[r2SCAN+D3(BJ)-ATM+SOC] CsHg2InSe4 (I222), (001) surface, 13.8 Å film (remark: doubtful: it includes the strain energy of another functional's geometry): surface energy = 0.20 J/m²
[HISS+SOC] AgPt2 (100) (P21/m), 8.1 Å thick (remark: doubtful: it includes the strain energy of another functional's geometry): surface energy = 1.29 J/m²